Computed values

[PBEsol on HSE06 geometries] hexagonal La2O3, Y–Y defect pair (Y_La–Y_La), charge -1, spin 1/2, about C1 symmetry, nucleus: Y with 7 O at 2.22 to 2.95 Å, part of the defect, 5.26 Å from the atom with the most spin (remark: the defect's images may have set the spin's place; the isotropic part lacks core polarization): ⁸⁹Y Fermi contact coupling a_iso = 0.86 MHz, anisotropic ⁸⁹Y hyperfine parameter b (A∥ = a + 2b) = -0.58 MHz
[harmonic transition-state theory on optB88-vdW//rev-vdW-DF2] reaction Co(Me-amd)2* → Co(CH3NC(CH2)NCH3)(Me-amd)* + H* on Si-terminated CoSi2(111) precovered with 6.1 I per nm², 1.49 nm² cell, Me-amd: N,N'-dimethylacetamidinate (remark: the same calculation in rev-vdW-DF2 missed its lab check on clean surfaces' barriers; the surface itself rearranges; the search may have missed a lower arrangement of the layer; may be too fast, as any rise to the separated fragments isn't counted): log10 of the reactive uptake coefficient at 300 °C, excluding site blocking by the layer = -13.4
[DFT (r2SCAN)] amorphous gallium-zinc oxide (2:1 Ga:Zn), Ga atom (bonded to 4 O; to 5 O without the defect; 2.25 Å from the defect) at an O vacancy (charge +2; the missing O was bonded to 3 Ga; nearest metals Ga at 2.3 Å, Ga at 2.4 Å, Ga at 2.7 Å, Zn at 2.9 Å and Ga at 3.1 Å) (remark: not checked against measurements; a learned potential made the glass; includes a lasting rearrangement of the glass; without the cell's charged background, about 0.2 eV higher per unit of positive charge; with the core hole its sign may differ): initial-state gallium 1s core-electron binding energy minus its mean value in the film without defects = 0.36 eV, initial-state chemical shift of the Ga 1s XPS binding energy from the same atom's defect-free value = 0.52 eV
[r2SCAN+rVV10] amorphous As2Se3, reaction As-As + HF → As-F + H-As of one molecule with one As-As bond, at one 2.52 Å bond picked as typical, with the attacked As bonded to 2 Se and 1 As, and the leaving As to 2 Se and 1 As at angles of 93° and 106° to the bond (remark: a learned potential made the glass): zero-point energy correction to the pre-reaction complex energy (relative to the free gas and the empty glass) = 0.04 eV, zero-point vibrational energy correction to the reaction energy (isolated molecule and bare glass as reactants) = 0.00 eV
[harmonic transition-state theory on RPBE//rev-vdW-DF2] the reaction CH3C(CH2)CH3* → CH3C(CH)CH3* + H* on Ni(111): lg(k_rev/s⁻¹) at 300 °C, site-normalised, unit coverages = 7.8, log10 γ at 300 °C, γ = reaction probability per gas-surface collision = -10.6
[r2SCAN+rVV10] an antiparallel bilayer of GaSe-type AlSe with its upper layer shifted 1/6 of the cell's long diagonal from AbbA AccA stacking, sites lettered from the bottom, anions in capitals, AbbA BaaB is at 1/3 (remark: not checked against measurements): stacking energy relative to AbbA BaaB = 36.52 meV per unit cell, vertical distance between the nearest atomic planes of adjacent layers = 3.699 Å
[DFT (r2SCAN)] quartz (O2Si) in P3221, no. 154, F–Hf defect pair (F_i–Hf_Si), total magnetic moment 1 μB for q = 0 and 0 μB for q = -1, metastable configuration at q = -1 (remark: this method missed its lab check): ε(0/−1) − E_v = 1.26 eV, E_c − ε(0/−1) = 5.35 eV
[hybrid DFT (HSE06)] V_O + H near the interface of m-HfO2(001) on amorphous SiO2, d = 2.5 Å from interface 1 into m-HfO2 (remark: one site in one model; the passivant doesn't stay bonded at the defect; a nearby site is lower; a lower state of another sort isn't counted; its depth differs with its charge; this method missed its lab check): Fermi level above the monoclinic HfO2 VBM at which charge states +3 and +1 have equal formation energy = 2.71 eV
[ωB97M-V/SMD//B3LYP-D4] the aqueous cleavage of the Si-H bond of Si(SiH3)3-H (a cluster model of silicon) by OH⁻, 6 further explicit waters, etchant at 1 mol/L, associative path (remark: this method missed its lab check; the change with temperature is unreliable): ΔG‡ at 80 °C (maximum rise in G from the reactants or any prior minimum) = 88.1 kJ/mol, log10 of the pseudo-first-order Eyring rate constant per bond in s⁻¹ at 80 °C and 1 mol/L etchant = -0.2
[DFT (r2SCAN)] Al on the Mo site at the tetragonal MoSi2(110)/Ru(0001) coincidence interface, Mo-site substitution (most open site), one solute atom every 1.24 nm², 7:19 lattice match of surface cells, rotated 4.2°, Ru under 1.6% and 1.3% strain (remark: not checked against measurements; an idealized interface, with no sites tried inside the Ru; a lower structure may exist; a lower, rearranged form isn't counted): segregation energy E_seg (zero: solute substituting in bulk MoSi2, negative: bound) = -2.36 eV
[HSE06 on r2SCAN geometries] C in Fd-3m, W on C's site at the 90° Shockley partial, Burgers vector 1/6⟨112⟩, line along ⟨110⟩, glide plane (111), core structure: glide set, with the double-period reconstruction, one defect per 10.1 Å of line (remark: the same calculation in r2SCAN missed its lab check in Si): defect–dislocation binding energy for q = 0, positive for attraction = 5.70 eV, defect–dislocation binding energy for q = +1, positive for attraction = 5.33 eV, defect–dislocation binding energy for q = -1, positive for attraction = 6.18 eV
[PBEsol ΔSCF on r2SCAN+rVV10 geometries] clean Cu2O(111), Cl atom (in Cl2HSi; bonded to Si, and to Cu of the surface) of reacted SiHCl3 (split into Cl2HSi (on Cu and O) and Cl (on Cu)), adsorbed at an areal density of 0.81/nm² (remark: not checked against measurements; another termination may be more stable; the surface is metastable, as it has a lower form; includes a rearrangement of the slab; other products may be lower): Cl 2p3/2 binding energy minus that of Cl bonded to Si in gaseous SiHCl3 = -0.96 eV
[PBEsol on HSE06 geometries] AsGa, vacancy–Si defect pair (Vac_Ga–Si_Ga), charge 0, spin 1, about C1 symmetry, nucleus: As with 3 Ga at 2.43 to 2.46 Å, 3.66 Å from the atom with the most spin (remark: the ground state is unsure; rough, as it's sensitive to the k-mesh): ⁷⁵As nuclear quadrupole coupling constant = -37.7 MHz
[rev-vdW-DF2 with HSE06 band edges] Al7GaN8 in Cm, no. 8, substitutional Pb impurity at the Ga site (Pb_Ga), chemically ordered alloy, elemental reservoirs (Δμ_i = 0 for all species) (remark: not checked against measurements): E_form (E_F at midgap) = 4.53 eV, thermodynamically stable charge state at E_F = E_VBM + E_g/2 = 1 e
[PW6B95-D3(BJ)//ωB97X-D3(BJ)] gas-phase protolysis WH(NH2)Cp2 + NH3 → W(NH2)2Cp2 + H2 (remark: the same calculation in ωB97M-V missed its lab check on transition metals' reaction enthalpies): enthalpy change of the reaction at 298 K = 42.7 kJ/mol
[LAK on r2SCAN geometries] amorphous In-Ga-Zn oxide (In:Ga:Zn = 2:1:1), In atom (bonded to 6 O; 3.69 Å from the defect) at an O vacancy (charge 0; the missing O was bonded to 1 In, 2 Ga and 1 Zn; nearest metals Ga at 1.6 Å, Ga at 1.6 Å, In at 2.2 Å, Zn at 2.4 Å and In at 3.7 Å) (remark: such values missed their lab check, which had only other elements; a learned potential made the glass): nuclear quadrupole interaction constant C_Q(¹¹⁵In) = -213 MHz
[DFT (r2SCAN)] rutile GeO2 in P42/mnm, no. 136, Si–F defect pair (Si_Ge–F_O), charge +1, C2v symmetry, atom: the defect's F, with 2 Ge, 1 Si and 1 O as neighbours: Einstein frequency along the stiffest axis (all other atoms fixed) = 409 cm⁻¹, single-atom vibrational frequency along the axis of intermediate stiffness with all other atoms frozen = 354 cm⁻¹, ν̃_E (softest axis, all other atoms fixed) = 281 cm⁻¹
[DFT (r2SCAN)] interstitial H near the Si(001)/Si2N2O interface, interface 1, 2.7 Å deep in Si, 1 bonded N neighbours when charged +1, 1 bonded Si when charged -1 (remark: one site in one model; shallow levels aren't counted; its depth differs with its charge): equilibrium charge state at E_F = E_VBM of Si = 1 e, stable charge state at the Si CBM = -1 e
[harmonic transition-state theory on r2SCAN+rVV10//rev-vdW-DF2] bond-breaking step N2O* → N2* + O* on oxygen-precovered molybdenum (110), 10.7 O nm⁻², 1.12 nm² surface supercell (remark: the same calculation in rev-vdW-DF2 missed its lab check on clean surfaces' barriers; the layer has a lower arrangement that the search missed; the layer rearranges into a higher form than its reference, and a lower one may exist): lg(k_rev/s⁻¹) at 300 °C, site-normalised, unit coverages = -16.9, log10 of the reactive uptake coefficient at 300 °C, excluding site blocking by the layer = 0.0
[DFT (r2SCAN)] a-InGaZnO (In:Ga:Zn = 3:1:1), In atom (with a share of the trapped electrons; neighbours O at 2.12, 2.19, 2.21, 2.27 and 2.34 Å; nearest metal In at 2.93 Å; 2.08 Å from the defect) at an O vacancy (charge 0; the missing O was bonded to 3 In and 1 Zn; nearest metals In at 2.0 Å, In at 2.1 Å, Zn at 2.5 Å, In at 2.7 Å and Zn at 2.9 Å) (remark: a learned potential made the glass; it may ionize in a larger cell): defect-induced increase in the s-electron population of the atom's sphere = 0.07
[PBEsol on r2SCAN geometries] Hf in P63/mmc, no. 194, Re solute atom at an Hf lattice site near the I2 SF on (0001) (remark: not checked against measurements; a lower structure may be missing): segregation energy at the site closest to the fault plane (negative = bound) = -0.017 eV, segregation energy at the lowest-energy site near the fault (negative = bound) = -0.189 eV
[PBEsol on HSE06 geometries] rutile O2Sn, vacancy–Sb defect pair (Vac_Sn–Sb_Sn), charge -2, spin 1/2, about C1 symmetry, nucleus: Sb with 6 O at 1.88 to 2.07 Å, part of the defect, 5.11 Å from the atom with the most spin (remark: not fully relaxed; the sign means little, as η is near 1): e²qQ/h for ¹²¹Sb = -118 MHz
[ωB97X-D3(BJ)] the gas-phase ligand exchange InCl3 + Al(N(CH3)2)3 → In(N(CH3)2)Cl2 + Al(N(CH3)2)2Cl: ΔS_rxn at 298 K and 1 bar = 25.8 J/(mol K), vibrational zero-point term in Δ_rH = 0.2 kJ/mol
[r2SCAN+rVV10//rev-vdW-DF2] NiCp adsorbed on Si-terminated NiSi2(111) precovered with 15.6 Si per nm², 1.15 nm² surface supercell (remark: the same calculation in rev-vdW-DF2 missed its lab check on clean surfaces): formation energy relative to Ni(s), CH4(g) and H2(g) = 5.78 eV, change in adsorbate binding energy from the clean surface (positive = weakened, negative = strengthened) = 0.51 eV